Computed values

The reaction Al* + PEt3(g) → Al(PEt3)* at a top Al atom (originally bonded to 6 F) on alpha-AlF3 (01-12), 6-fold coordinated site (1.92 nm² cell) was studied in rev-vdW-DF2//r2SCAN+rVV10 (remark: not checked against measurements; a state may be metastable), where its reaction energy ΔE for taking up the ligand equals -1.72 eV.

the gas-phase oxidative-addition pathway from Pt(CH3)2(CO) + H2O to PtH(CH3)2(OH)(CO) was studied in ωB97X-D3(BJ) (remark: a species has a lower, rearranged form), where its d(O–H) of the broken bond in the product equals 3.37 Å, its Mayer bond order between the formerly bonded O and H atoms in the product equals 0.06, its Pt-O distance in the product (new bond) equals 1.98 Å, its Mayer bond index for the Pt-O bond formed in the product equals 0.77, its Pt-H distance in the product (new bond) equals 1.53 Å and its Mayer bond index for the Pt-H bond formed in the product equals 0.84.

Within LAK on r2SCAN geometries, an O atom (bonded to 4 In; 3.71 Å from the defect) at an O vacancy holding two H (charge +2; as one H on metal and a hydroxyl; the missing O was bonded to 2 In and 1 Zn; nearest metals Zn at 1.8 Å, In at 2.2 Å, In at 2.5 Å, In at 3.4 Å and In at 3.4 Å) in indium zinc oxide (amorphous, 5 In per 1 Zn) (remark: such values missed their lab check; a learned potential made the glass) is found to have a C_Q(¹⁷O) of 2.45 MHz.

Within harmonic transition-state theory on r2SCAN+rVV10//rev-vdW-DF2, the reaction Ru(EtCp)(dmpd)* → Ru(CH3C(CH2)CHC(CH2)CH2)(EtCp)* + H* on Ru(10-15) precovered with 5.9 CO per nm² (1.69 nm² cell, dmpd: 2,4-dimethylpentadienyl) (remark: the same calculation in rev-vdW-DF2 missed its lab check on clean surfaces' barriers; any barrier to entering the layer is left out; may be too fast, as any rise to the separated fragments isn't counted) is found to have a decadic logarithm of the reactive sticking coefficient at 300 °C in the absence of blocking by the layer of 0.0.

SiH4 on Cp-covered CoSi(100) (mixed Co/Si termination, initially 1.9 Cp ligands per nm²) (1.56 nm² cell) was studied in rev-vdW-DF2 (remark: this method missed its lab check on clean surfaces), where its adsorption energy E_ads (negative = bound) equals -1.15 eV.

An O atom (bonded to 3 In and 1 Zn; 3.93 Å from the defect) at interstitial H (charge -1; as a hydroxyl; nearest metals Zn at 2.4 Å, Zn at 2.4 Å, In at 2.6 Å, In at 2.7 Å and Ga at 3.1 Å) in amorphous In-Ga-Zn-O (In:Ga:Zn = 5:1:6) was studied in HSE06 on r2SCAN geometries (remark: such values missed their lab check; a learned potential made the glass; it may ionize in a larger cell; metals trap two of the electrons, and in HSE06 such forms are almost never as stable as charge +1), where its C_Q(¹⁷O) equals -2.08 MHz.

Within PBE0-D3(BJ) on r2SCAN+rVV10 geometries, the reaction Ge-S + H2 → Ge-H + H-S of one molecule with one Ge-S bond in non-crystalline GeS2 (at one 2.25 Å bond picked for a low transition state, with the attacked Ge bonded to 4 S, and the leaving S to 2 Ge at an angle of 104° to the bond) (remark: the same calculation in r2SCAN+rVV10 missed its lab check on reaction energies; a learned potential made the glass; other bonds change too; includes a lasting rearrangement of the glass) is found to have an overall reaction energy from the free gas molecule and guest-free glass to the product (negative if downhill) of -0.24 eV.

The Au_i defect in MgO2Zn in Pmc21 (an ordered alloy) was studied in DD-RSH-CAM (remark: a lower state may be missing; spin-orbit coupling matters here, and is left out; less sure for a partly filled d or f shell; a charge may not be stable; the host's gap may be too wide; this method missed its lab check), where its (2+/3+) charge transition level above the VBM equals 1.14 eV, its (2+/3+) charge transition level below the CBM equals 4.59 eV, its (+/2+) charge transition level above the VBM equals 1.27 eV and its (+/2+) charge transition level below the CBM equals 4.46 eV.

Within r²SCAN, O_P–Si_In in zinc-blende InP (charge 0, Cs symmetry, local vibrational mode: the 3rd highest of 8) is found to have a change in harmonic vibrational frequency upon ¹⁸O labeling of the ¹⁶O atom of the defect of -1.5 cm-1 and a change in harmonic wavenumber when the defect's silicon-28 atom is replaced by silicon-30 of -5.8 cm-1.

the Cl_O defect in a-In-Zn-O (In/Zn = 1/3) (mean over sites) was studied in HISS (remark: a learned potential made the glass; not checked against measurements; some of the neutral vacancies are shallow in r2SCAN, and may ionise in a larger cell), where its Fermi level, counted upwards from the conduction band minimum, at which the ion takes two electrons and parts into a neutral O vacancy and a distant ion (charge +1) equals 0.55 eV.

Within LAK with a full core hole on r2SCAN geometries, an O atom (neighbours Ga at 1.91 Å (which has 4 O), Zn at 1.97 Å (4 O), Zn at 2.09 Å (4 O), Zn at 2.21 Å (4 O)) in gallium zinc oxide (amorphous, 1 Ga per 2 Zn) (defect-free, quenched sample 5, 1 eV broadening, energy scale calibrated to ZnO's measured peak) (remark: such values missed their lab check; a learned potential made the glass) is found to have a leading-edge position of the O K-edge XAS at σ_abs = 0.25 Mb of 532.14 eV, a centroid energy of the O K-edge absorption spectrum between 528 and 548 eV of 538.19 eV, a position of the 1st of 3 absorption peaks at the O K edge of 534.5 eV, a photon energy of O K-edge absorption peak 2 of 3 of 537.2 eV and an energy position of peak 3 of 3 in the O K-edge absorption spectrum of 541.7 eV.

the aqueous cleavage of the W-N bond of WO2(OH)-NHWO2OH (a cluster model of the oxidised surface of a nitride of W) by acid hydrolysis with H3O⁺ (3 further explicit waters, etchant at 1 mol/L, hydrolysis) was studied in ωB97M-V/C-PCM//B3LYP-D4 (remark: this method missed its lab check; the metal has fewer neighbors than in many solids, so may react far more easily than its film; the metal may hold too few waters; ωB97M-V's barriers on metals are below measured ones; forms with a further bridge, which can be much lower, were left out), where its Gibbs energy of activation at 25 °C taken as the largest increase from the reactants or any preceding minimum equals 53.0 kJ mol⁻¹ and its log10(k_Eyring/s⁻¹) per bond at 25 °C with 1 mol/L etchant equals 3.5.